At the rev-vdW-DF2 level, MoO(CH2CHCH2) adsorbed on Mo(110) shows a nearest-neighbour distance from adsorbate Mo to surface Mo of 2.45 Å, a d(C_ads–Mo_surf), shortest of 2.32 Å, a d(H_ads–Mo_surf), shortest of 2.09 Å, a d(O_ads–Mo_surf), shortest of 2.09 Å, a longest molybdenum-carbon bond length in the adsorbate of 2.40 Å and a r_max(C–C), adsorbate-internal bonds of 1.50 Å.
According to rev-vdW-DF2, MoF6 adsorbed on bare β-Mo2N(001) (coverage 0.69 per nm², intact) (remark: partly dissociated, with a bond stretched by over 18%; the surface is metastable, as it has a lower form) has a nearest adsorbate Mo–surface Mo bond distance of 2.65 Å.